| compound | space group | case | theory | remark | result |
|---|---|---|---|---|---|
| GaHgTlF6 | P312, no. 149 | - | GGA-PBEsol | - | static dielectric constant 10 |
| ZnAgAu4Mg2 | P4/mmm, no. 123 | In_Mg (14-fold site), 1 out of 8 | r²SCAN | doubtful: the k-mesh, or the interpolation on it, may be too coarse | lattice constant a 4.360 Å; lattice constant c 7.172 Å |
| Nb5S2 | I4/mmm, no. 139 | (110) surface, 9.5 Å thick | HSE | - | work function 4.1 eV |
| WTa2Zr2C5 | Cm, no. 8 | Vac_Zr^{0} (site 2 of 2), 30-atom simulation cell, with respect to the elemental phases | r²SCAN+rVV10 | - | formation energy 6.2 eV |
| Mo3Nb2Ta | P4/mmm, no. 123 | - | SevenNet-0 (machine-learned potential) | - | shear modulus (Hill average) 37.72 GPa; Young's modulus (Hill average) 107.3 GPa; elastic constant C11 287.9 GPa; elastic constant C12 199.4 GPa; elastic constant C13 198.6 GPa; elastic constant C33 288.9 GPa |
| Au2GeSb | R-3m, no. 166 | (11-20) surface, 4.0 Å thick | r²SCAN | - | surface energy 0.6 J/m² |
| Ni3InSn5 | P6/mmm | neutral N interstitial, 27-atom cell | GGA-PBEsol | doubtful: it relaxed to a cell whose proportions differ from the given one's by over 8% | density of states within about 0.4 eV of the Fermi level 0.531 states/eV per atom |
| Zn3MgBa2Si4 | P-4m2, no. 115 | Pb_Si (site 1 of 3), 25% Pb doping | r²SCAN | - | density of states within about 0.4 eV of the Fermi level 0.179 states/eV per atom |
| Sn3Au2Pt | R-3c, no. 167 | Ga_Sn, 1 out of 12 | r²SCAN | - | density of states within about 0.4 eV of the Fermi level 0.358 states/eV per atom |
| SrAlNbO5 | C2/c | Cd substituting for Al, 1 in 4 | r²SCAN | - | lattice constant a 6.937 Å; lattice constant b 9.264 Å; lattice constant c 7.566 Å; mean distance from the doped site to its 4 nearest neighbours 2.114 Å; change in volume per atom 3.759 % |
| BaSiSe3 | C2/m | - | HSE | - | theoretical widest gap near the Fermi level 3.065 eV; theoretical gap between filled and empty levels 3.065 eV |
| InAsS4 | I-4 | Zn substituting for In, 1 in 5 | vdW-DF-C09 | doubtful: the moment doesn't fit the electron count, so bands are partly filled on this k-mesh | net spin moment of the cell 0.671 μB; largest spin moment on one atom 0.075 μB |